DFT results

AsH3 adsorbed on H-terminated Si(110) (one H per top-layer Si atom) (1.25 nm² cell) was studied in transition-state theory on optB88-vdW//r²SCAN+rVV10 (remark: not checked against measurements), where its lg(k_des/s⁻¹), molecular desorption, T = 150 °C equals 12.7, its lg(k_des/s⁻¹), molecular desorption, T = 250 °C equals 12.9, its lg(k_des/s⁻¹), molecular desorption, T = 350 °C equals 13.1 and its lg(k_des/s⁻¹), molecular desorption, T = 450 °C equals 13.1.

Within transition-state theory on rev-vdW-DF2//r²SCAN+rVV10, bis(cyclopentadienyl)dimethylhafnium adsorbed on a full inhibitor layer of trimethoxy(propyl)silane (bound by Si(nPr)(OMe)3 + H* → SiC5H13O2* + CH4O; 2.5 per nm²) on a-HfO2 with a surface OH coverage of 6.7 per nm² (1.19 nm² cell) (remark: not checked against measurements; one patch of a glass that a learned potential made; with estimated vibrations) is found to have a lg(k_des/s⁻¹), molecular desorption, T = 150 °C of 11.9.

(cyclopentadienyl)tris(dimethylamido)hafnium adsorbed on a full inhibitor layer of methanesulfonic acid (bound by MeSO3H + OH* → CH3SO3* + H2O; 3.4 per nm²) on a-SiO2 with a surface OH coverage of 4.1 per nm² (1.45 nm² cell) was studied in transition-state theory on HSE06-D3(BJ)//r²SCAN+rVV10 (remark: not checked against measurements; one patch of a glass that a learned potential made; the slab has a lower form; with estimated vibrations), where its lg(k_des/s⁻¹), molecular desorption, T = 150 °C equals 10.4 and its lg(k_des/s⁻¹), molecular desorption, T = 250 °C equals 12.1.

Within transition-state theory on optB88-vdW//r²SCAN+rVV10, pentakis(dimethylamido)tantalum adsorbed on a full inhibitor layer of butanethiol (bound by BuSH → C4H9S* + ½ H2; 6.1 per nm²) on bare Cu(111) (1.48 nm² cell) (remark: not checked against measurements; with estimated vibrations) is found to have a lg(k_des/s⁻¹), molecular desorption, T = 150 °C of 12.2.

HfCl4 adsorbed on a full inhibitor layer of 3-hexyne (bound by hexyne → C6H9* + ½ H2; 3.2 per nm²), less one molecule per cell, on clean (0001) surface of ruthenium (1.57 nm² cell) was studied in transition-state theory on r²SCAN+rVV10 (remark: not checked against measurements; it binds more strongly between the inhibitors; rates may be too high at low temperature; with estimated vibrations), where its lg(k_des/s⁻¹), molecular desorption, T = 150 °C equals 12.6.

Mo(CO)6 adsorbed on a full inhibitor layer of 1-octanethiol (bound by OctSH + OH* → C8H17S* + H2O; 4.5 per nm²) on amorphous Al2O3 with 7.2 OH per nm² (1.11 nm² cell) was studied in transition-state theory on HSE06-D3(BJ)//r²SCAN+rVV10 (remark: not checked against measurements; one patch of a glass that a learned potential made; the slab has a lower form; with estimated vibrations), where its lg(k_des/s⁻¹), molecular desorption, T = 150 °C equals 12.5.

Within transition-state theory on optB88-vdW//r²SCAN+rVV10, tetrakis(dimethylamido)hafnium adsorbed on a full inhibitor layer of N,N-dimethylaniline (bound by PhNMe2 → C8H10N* + ½ H2; 2.0 per nm²), less one molecule per cell, on bare W(110) (1.48 nm² cell) (remark: not checked against measurements; with estimated vibrations) is found to have a lg(k_des/s⁻¹), molecular desorption, T = 150 °C of 11.8.

Tricarbonyl(trimethylenemethane)ruthenium adsorbed on a full inhibitor layer of benzenethiol (bound by PhSH + NH2* → C6H5S* + NH3; 3.4 per nm²) on amorphous Si3N4 with 4.3 NH2 and 4.3 NH per nm² (1.16 nm² cell) was studied in transition-state theory on ωB97M-V//r²SCAN+rVV10 (remark: not checked against measurements; one patch of a glass that a learned potential made; the slab has a lower form; with estimated vibrations), where its lg(k_des/s⁻¹), molecular desorption, T = 150 °C equals 11.9 and its lg(k_des/s⁻¹), molecular desorption, T = 250 °C equals 13.0.

Within transition-state theory on optB88-vdW//r²SCAN+rVV10, (diisopropylamino)silane adsorbed on a full inhibitor layer of butanethiol (bound by BuSH → C4H9S* + ½ H2; 5.9 per nm²) on clean (110) surface of molybdenum (1.54 nm² cell) (remark: not checked against measurements; with estimated vibrations) is found to have a lg(k_des/s⁻¹), molecular desorption, T = 150 °C of 12.3.

Within transition-state theory on HSE06-D3(BJ)//r²SCAN+rVV10, tetrakis(dimethylamido)hafnium adsorbed on a full inhibitor layer of (dimethylamino)trimethylsilane (bound by SiMe3(NMe2) + H* → SiC3H9* + C2H7N; 3.9 per nm²), less one molecule per cell, on a-Ta2O5 with a surface OH coverage of 4.7 per nm² (1.27 nm² cell) (remark: not checked against measurements; one patch of a glass that a learned potential made; the slab has a lower form; with estimated vibrations) is found to have a lg(k_des/s⁻¹), molecular desorption, T = 150 °C of 12.1.

Within transition-state theory on r²SCAN+rVV10, (benzene)(1,3-cyclohexadiene)ruthenium adsorbed on a full inhibitor layer of acetylacetone (enol) (bound by Hacac → C5H7O2* + ½ H2; 3.4 per nm²), less one molecule per cell, on clean (100) surface of TiN (1.78 nm² cell) (remark: not checked against measurements; its electronic state is in doubt; with estimated vibrations) is found to have a lg(k_des/s⁻¹), molecular desorption, T = 150 °C of 11.9.